Simulation summary

transition-state theory on ωB97M-V//r²SCAN+rVV10 gives the etch step (*O)3SiF + CH2F2(g) → (*O)2SiF2 + *OCH2F (CH2F2 breaking the Si-O back bond) on α-cristobalite SiO2(101) with 4.9 single silanols per nm² (1.63 nm² cell) (remark: r2SCAN+rVV10 missed its lab check on barriers) a common logarithm of the reaction frequency per free site in s⁻¹ at 25 °C, gas supplied at 1 Torr of -39.2, a common logarithm of the reaction frequency per free site in s⁻¹ at 250 °C, gas supplied at 1 Torr of -21.7, a common logarithm of the reaction frequency per free site in s⁻¹ at 600 °C, gas supplied at 1 Torr of -12.2, a log10 of the rate constant (s⁻¹) from the adsorbed state at 25 °C of -34.4, a log10 of the rate constant (s⁻¹) from the adsorbed state at 250 °C of -14.7 and a log10 of the rate constant (s⁻¹) from the adsorbed state at 600 °C of -4.1.
transition-state theory on RPBE//r²SCAN+rVV10 gives the reaction SiH4(g) + H* → SiH3* + H2(g) (exchange with a surface group; the molecule's Si atom gives one of its own H atoms to the leaving group, and takes the surface's) at a surface Si atom on H-covered Si(111) (1.15 nm² cell) (remark: not checked against measurements) a log10 of the number of barrier crossings per second per free site from the gas at 1 Torr, 400 °C of -11.8, a log10 of the number of barrier crossings per second per free site from the gas at 1 Torr, 600 °C of -7.6, a log10 of the number of barrier crossings per second per free site from the gas at 1 Torr, 800 °C of -5.0 and a log10 of the number of barrier crossings per second per free site from the gas at 1 Torr, 1000 °C of -3.1.